Computed values

Q: What does DFT (r2SCAN) give for N_O in a-InGaZnO$_4$ (cooling rate 3 K/ps) (O site, defect-free cell: d(O–Ga) = 1.85 Å, d(O–Zn) = 1.96 Å, d(O–In) = 2.16, 2.38 Å) (remark: a learned potential made the glass; not checked against measurements, and a related check on crystals missed; a single hole may be bound too weakly; one site in one model)?
A: The defect correlation energy U_eff is -0.16 eV.